{"formula": "Sc3Mg2Pd2", "sg": "C2/m", "xc": "DFT (r2SCAN)", "V/N [Å^3/atom]": 20.7}
{"formula": "Mg4Sb2N", "sg": "I4/mmm", "xc": "DFT (r2SCAN)", "V/N [Å^3/atom]": 19.3}
{"formula": "BaMgCdF6", "sg": "Imma", "xc": "DFT (r2SCAN)", "V/N [Å^3/atom]": 14.2}
{"formula": "Cs3La2DyTe6", "sg": "C2/m", "xc": "r2SCAN+rVV10", "V/N [Å^3/atom]": 41.5}
{"formula": "La5ZnGa2", "sg": "I4/mcm", "xc": "DFT (r2SCAN)", "V/N [Å^3/atom]": 29.9}
{"formula": "Y2TiAu3Al4", "sg": "P-4m2", "xc": "DFT (r2SCAN)", "V/N [Å^3/atom]": 19.6}
{"formula": "Mg2MnTiN4", "sg": "P2/m", "xc": "DFT (r2SCAN)", "V/N [Å^3/atom]": 9.4}
{"formula": "CdInNpBr6", "sg": "P-31c", "xc": "r2SCAN+U", "V/N [Å^3/atom]": 37.0}